First-principles data

C4H8N10O8 in P-1; rVV10 (remark: doubtful); harmonic average of the effective mass of holes over crystal directions: 5.143 m₀
Mg2CdZnTe4 in Cm; r²SCAN; ΔHf: -0.8 eV per atom
LuZn2 in P6/mmm; r²SCAN; ΔHf: -0.4 eV per atom
In2SbTe3 in P-3m1; r2SCAN+rVV10; D(E) averaged from about 0.4 eV below to about 0.4 eV above EF: 0.218 states/eV per atom
GeSn2S4Se2 in C2/m, monoclinic; rev-vdW-DF2; volume per atom: 23 A^3/atom
C5FeO5 in C2/c, monoclinic, pressurized to 0.5 GPa; r2SCAN+D3(BJ) (remark: doubtful); harmonic average of the effective mass of holes over crystal directions: 6.019 m₀
Ti3MoSi4C8 in R3m, rhombohedral, pressurized to 3 GPa; optB88-vdW; D(E) averaged from about 0.4 eV below to about 0.4 eV above EF: 0.239 states/eV per atom
B1 lithium hydride; HSE06@PBE; calculated band gap Eg: 4.0 eV
PbGeP2 in I-42d, tetragonal; r²SCAN; threshold energy for strong absorption (10 per micrometer): 1.319 eV; reflectance R at λ = 589 nm: 53.68 %; imaginary refractive index (589 nm): 2.889; index of refraction at 193 nm: 0.972; imaginary refractive index (193 nm): 2.327
MoVSi in Pnma, orthorhombic; r²SCAN; volume per atom: 14 A^3/atom
Al2Se3 in I41md; PET-OMAD-S (machine-learned potential); bulk modulus B0: 26 GPa
IrNiCu2 in C2/m, monoclinic, biaxial ε∥ = -2%, (100) plane; HSE06; volume per atom: 12 A^3/atom